[DFT-PBEsol] Mg diffusion in fcc Rh (bulk) (remark: the same calculation in r2SCAN missed its lab check): migration energy of the Mg–vacancy pair on Rh sites = 1.95 eV